Calculated properties

crystal  space group  theory  remark  formation energy per atom [eV per atom]
Ag1 Al5 Au6  #156  DFT-PBEsol  -  -0.1
Al4As3P  P-43m  SCAN  -  -0.6
Al1 La3 O9 Ti2  #164  DFT-PBE  -  -3.2
Hf1 Mo1 O8 V2  #3  RPBE  -  -2.3
TaRe2  I4/mmm  DFT-PBE  -  -0.1
CdCrTe2  R3m  DFT-r2SCAN  -  -0.4
Cd2 Gd1 Pt9  #127  PBE+U  -  -0.4
Ag1 Au2 Br8 Li1  #2  DFT-r2SCAN  doubtful: it includes the strain energy of another functional's geometry  -0.6